First-principles data

formula & case & method & minimum bond length from adsorbed-species carbon to surface ruthenium [angstrom] & longest C–C bond in the adsorbed species [angstrom] \\
\hline
PhEt adsorbed on Ru(10-15) & PhEt: ethylbenzene & rev-vdW-DF2 & 2.18 & 1.53 \\